Computed values

* NaBa$_{3}$SbS$_{6}$ (R$\bar{3}$c): r²SCAN+rVV10 average Na Bader charge 0.86 e, average Ba Bader charge 1.50 e, average Sb Bader charge 1.73 e, average S Bader charge -1.18 e
* Cs$_{4}$CuAuP$_{2}$ (C2/m): r²SCAN+rVV10 hole effective mass along b 0.82 m_e, hole mass 4° off the c-axis 1.0 m_e, effective hole mass along a direction tilted 4° from the normal to the b–c plane 4.5 m_e
* KRaY(BO$_{3}$)$_{2}$ (R3m): DFT-r2SCAN B–O nearest-neighbor distance 1.38 Å, Y–O nearest-neighbor distance 2.25 Å, K–O nearest-neighbor distance 2.80 Å, Ra–O nearest-neighbor distance 2.89 Å
* ScNbSb (I4/mmm): DFT-r2SCAN bulk resistivity times mean free path along the axis where the product is largest 18.4 ×10⁻¹⁶ Ω m²